Calculated properties

the reactant complex of the gas-phase ligand exchange GaHF2 + BH3 → GaH2F + BH2F, singlet by PBE0-D3(BJ)//ωB97X-D3(BJ) (remark: not checked against measurements) -> ΔH(298 K) relative to separated reactants -117.4 kJ/mol
reactant complex (RC) of the protolysis WO2Cl2(g) + H2O2(g) → WO2(OOH)Cl(g) + HCl(g), spin-zero state by ωB97M-V//ωB97X-D3(BJ) (remark: not checked against measurements) -> ΔH(298 K) relative to separated reactants -45.2 kJ/mol
reactant complex of the gas-phase oxidative addition NbHCp2 + HCl → NbH2Cp2Cl, total spin 1 by ωB97M-V//ωB97X-D3(BJ) (remark: not checked against measurements) -> ΔH(298 K) relative to separated reactants -29.4 kJ/mol
pre-reaction complex for the gas-phase abstraction reaction Ga(CH3)3 + CF3 → Ga(CH2)(CH3)2 + CHF3, doublet state by PBE0-D3(BJ)//ωB97X-D3(BJ) (remark: not checked against measurements) -> ΔH(298 K) relative to separated reactants -9.8 kJ/mol